Computed values

| Formula | Case | Method | Remark | Bond length Cl-La (to the surface) [Å] | Shortest hydrogen-bond length from H to its acceptor (accepted from O) [Å] | Height above the adsorbate-free surface's top heavy atom [Å] |
|---|---|---|---|---|---|---|
| hydroxylated hexagonal La2O3(0001), with 10.0 OH per nm² | Cl atom (bonded to La of the surface; accepting 4 H bonds from O; one of 2 alike) of reacted SiH2Cl2 (split into SiH2 (on O) and 2 × Cl (on La)), coverage 0.83 per nm² | r2SCAN+rVV10 | one of several forms of this termination; the surface is metastable, as it has a lower form; other products may be lower | 3.12 | 1.90 | 1.4 |